DFT results

compound	symmetry	case	method	result
ScInS2 (11-20) surface	R-3m	7.4 Å film	TASK	theoretical minimum direct band gap 2.319 eV
PtCuGa4 (101) surface	P4/mmm	6.7 Å film	DFT (r2SCAN)	D(E) averaged from about 0.2 eV below to about 0.2 eV above EF 0.276 states/eV per atom